At the DFT-r2SCAN level, Li2Eu5O8 [C2/m, no. 12] shows a single-crystal elastic constant C46 of -19.5 GPa. At the DFT-r2SCAN level, VNi2Ir [I-4m2, no. 119] shows a single-crystal elastic constant C11 of 363 GPa, a single-crystal elastic constant C12 of 225 GPa, a single-crystal elastic constant C13 of 220 GPa, a single-crystal elastic constant C33 of 397 GPa, a single-crystal elastic constant C44 of 151 GPa and a single-crystal elastic constant C66 of 190 GPa. At the DFT-r2SCAN level, Ca2CuRhN2 [Pmmm, no. 47] shows a single-crystal elastic constant C11 of 217 GPa, a single-crystal elastic constant C12 of 65.7 GPa, a single-crystal elastic constant C13 of 53.5 GPa, a single-crystal elastic constant C22 of 409 GPa, a single-crystal elastic constant C23 of 47.4 GPa and a single-crystal elastic constant C33 of 127 GPa. According to r2SCAN+U+rVV10, VSe2F5 [P-1, no. 2] has a single-crystal elastic constant C44 of 16.5 GPa, a single-crystal elastic constant C55 of 19.5 GPa, a single-crystal elastic constant C66 of 27.6 GPa, a single-crystal elastic constant C14 of 15.0 GPa, a single-crystal elastic constant C15 of 0.2 GPa and a single-crystal elastic constant C16 of -0.4 GPa.